Computed values

## surface reaction Al(C2H5)2* + ZrBr4* → Al(C2H5)2Br* + ZrBr3* on an Al-terminated (110) slab of D0_23 ZrAl3
harmonic transition-state theory on rev-vdW-DF2 results
remark: this method missed its lab check on barriers; a reactant or product has no intact minimum
base-10 logarithm of the per-site reverse rate constant in s⁻¹ at 300 °C and unit coverages: 10.9

## near-interface oxygen vacancy in a-HfO2/a-InGaZnO4, 2.0 Å from interface 2 on the amorphous InGaZnO4 side
TASK results
remark: one site in one model; the glass itself may hold the carrier; a nearby site is lower; a lower state of another sort isn't counted; a lower structure may be missing; the same calculation in HSE06 missed its lab check
+2/0 trap level above the valence band edge of amorphous InGaZnO4: 2.26 eV

## diamond-cubic Ge [Fd-3m], vacancy of Ge next to interstitial F, at the measured lattice, charge 0, spin 1/2, about Cs symmetry, nucleus: Ge with 3 Ge at 2.43 to 2.46 Å and 1 F at 2.80 Å, with the most spin
PBEsol on HSE06 geometries results
remark: sensitive to the k-mesh; the isotropic part lacks core polarization
isotropic ⁷³Ge hyperfine constant: -155 MHz
b(⁷³Ge) (hyperfine tensor with A∥ = a + 2b): -17.6 MHz

## Si36O75H6 model of amorphous SiO2 with a 1:6 OH-to-Si ratio, reaction Si-O + CH3OH → Si-OCH3 + H-O of one molecule with one Si-O bond, mean value for 3 representative bonds
r²SCAN+rVV10 results
remark: barely checked against measurements; the glass is a bond-switching model; probably about 0.2 eV too low, to judge by coupled cluster on molecules; at some sites a higher saddle may lie on the way
barrier to reaction from the molecule's energetically most favourable state beside the bond: 1.89 eV